Ba4Cd4P4Br3Cl [R3m]
functional: LDA
remark: doubtful: it includes the strain energy of another functional's geometry
BaCdPCl–BaCdPBr mixing energy (R3m endmembers as reference): 1.459 meV per atom